First-principles data

Q: What does r2SCAN+D3(BJ) give for Sc2MgGeO6 (P21/c, #14) (under 15 GPa pressure)?
A: The hole mass (harmonic mean over directions) is 1.226 m_e.

Q: What does rSCAN give for SnO (tin monoxide) (Pmn21, #31)?
A: The hole mass (harmonic mean over directions) is 0.861 m_e.

Task: estimate the DFT (PBEsol) result for Si5GeN8 (Pm) (+0.75% uniaxial strain along [100]).
Answer: hole mass (harmonic mean over directions) 1.068 m_e, energy relative to the unstrained cell 0.499 meV/atom and uniaxial stress, positive in tension 2.099 GPa

Q: What does rev-vdW-DF2 give for BaO (P4/nmm) (remark: doubtful)?
A: The hole mass (harmonic mean over directions) is 1.665 m_e.

Task: estimate the GLLB-SC result for wurtzite tin carbide (biaxial ε_∥ = -0.75%, (0001) plane).
Answer: hole mass (harmonic mean over directions) 0.187 m_e

Q: What does DFT-LDA give for cubic BTO (Pm-3m, #221) (remark: doubtful)?
A: The hole mass (harmonic mean over directions) is 1.127 m_e.

Task: estimate the r2SCAN+rVV10 result for GeSi7C8 (R3m, #160) (biaxial ε_∥ = +0.8%, (0001) plane).
Answer: hole mass (harmonic mean over directions) 0.606 m_e, energy relative to the unstrained cell 2.516 meV/atom and mean in-plane stress, positive in tension 4.726 GPa

Q: What does r2SCAN meta-GGA give for GeF2 (germanium difluoride) (P212121, #19)?
A: The hole mass (harmonic mean over directions) is 1.653 m_e.

Task: estimate the DFT (PBE) result for alumotantite (aluminum tantalate) (remark: doubtful: the k-points may have missed a band edge, or a crossing of bands).
Answer: hole mass (harmonic mean over directions) 1.512 m_e

Q: What does r2SCAN meta-GGA give for marcasite-type ruthenium diphosphide (uniaxial strain ∥ [100]: +1%)?
A: The hole mass (harmonic mean over directions) is 0.267 m_e, the energy relative to the unstrained cell is 1.556 meV/atom and the uniaxial stress, positive in tension is 3.474 GPa.

Q: What does DFT-LDA give for Ga2B2N3As (Pmm2, #25) (under 6 GPa pressure) (remark: doubtful)?
A: The hole mass (harmonic mean over directions) is 1.078 m_e.

Q: What does vdW-DF-cx give for SnZnCdO4 (Pmma, #51) (remark: doubtful)?
A: The hole mass (harmonic mean over directions) is 3.158 m_e.

Q: What does WC give for MgZn3O4 (P3m1) (-1.6% uniaxial strain along [1-100])?
A: The hole mass (harmonic mean over directions) is 0.680 m_e.

Task: estimate the MS2 result for AlB2N3 (Cm, #8) (biaxial ε_∥ = -1.2%, (001) plane).
Answer: hole mass (harmonic mean over directions) 1.083 m_e

Q: What does r2SCAN meta-GGA give for Al5InN6 (Cm, #8) ((100) plane strained biaxially by +2.4%, remaining dimensions unchanged) (remark: doubtful)?
A: The hole mass (harmonic mean over directions) is 1.052 m_e.

Task: estimate the rSCAN result for AlGa3B2N6 (Cm, #8).
Answer: hole mass (harmonic mean over directions) 0.658 m_e

Task: estimate the PBE+D3(BJ) result for In2TeSe (Cm, #8) (biaxial ε_∥ = -3.6%, (001) plane) (remark: doubtful).
Answer: hole mass (harmonic mean over directions) 0.290 m_e and energy relative to the unstrained cell 18.68 meV/atom

Task: estimate the DFT (PBEsol) result for Ga3PAs2 (Pmm2, #25) (biaxial ε_∥ = +3%, (100) plane) (remark: doubtful: the gap is so narrow that the bands may be inverted).
Answer: hole mass (harmonic mean over directions) 0.060 m_e

Q: What does PW91 give for Hf3TiO8 (I-42m)?
A: The hole mass (harmonic mean over directions) is 1.664 m_e.

Task: estimate the mBJ result for Al3BiO6 (Pm, #6).
Answer: hole mass (harmonic mean over directions) 1.329 m_e

Task: estimate the MS2 result for ZrGeO4 (zirconium germanate) (Cmmm, #65).
Answer: hole mass (harmonic mean over directions) 1.742 m_e

Q: What does PBEsol+D3(BJ) give for quartz (silica) (P3221, #154) ((0001) plane strained biaxially by +2.4%, remaining dimensions unchanged) (remark: doubtful)?
A: The hole mass (harmonic mean over directions) is 3.468 m_e.

Q: What does DFT (PBEsol) give for GaInCu2O4 (P-3m1, #164) (uniaxial strain ∥ [0001]: +2%) (remark: doubtful)?
A: The hole mass (harmonic mean over directions) is 3.202 m_e.

Q: What does SCAN give for a two-dimensional (2D) nanosheet of AuCl (gold(I) chloride) (remark: doubtful)?
A: The hole mass (harmonic mean over directions) is 0.504 m_e.